Calculated properties

Q: What does hybrid DFT (HSE06) give for Y-Mo co-doped m-ZrO₂ (P21/c), 12.5 cat% Y and 6.25 cat% Mo (unstressed, disorder represented by a single Zr₂₆Y₄Mo₂O₆₄ quasirandom cell)?
A: The mean static permittivity (at fixed strain) is 21.3, the lowest principal static permittivity (at fixed strain) is 16.6, the middle principal static permittivity (at fixed strain) is 22.3 and the highest principal static permittivity (at fixed strain) is 24.9.

Q: What does DFT (PBEsol) give for P42/nmc-phase Hf₀.₇₅Zr₀.₂₅O₂ whose cation sites are 6.25% Sc and whose O sites are 1.56% vacant, the vacancies compensating the dopant (unstressed, disorder represented by a single Hf₂₃Zr₇Sc₂O₆₃ quasirandom cell) (remark: the same calculation in r2SCAN+rVV10 missed its lab check; functionals disagree widely)?
A: The mean static permittivity (at fixed strain) is 66.3, the lowest principal static permittivity (at fixed strain) is 19.9, the middle principal static permittivity (at fixed strain) is 75.3 and the highest principal static permittivity (at fixed strain) is 103.6.